First-principles data

[DFT-PBEsol] ordered CuIn0.5Al0.5O2 (P-3m1, #164): me* = 0.54 m_0
[DFT-PBE] InCuO2 (R-3m, #166), on the lattice of CuRhO2: me* = 0.46 m_0